Compound, Symmetry, System, Theory, Remark, Mean electron effective mass [electron masses]
orthorhombic BaBiClO2, Cmcm, ε_biax = +1% in the (001) plane, PBE+D4, doubtful, 0.86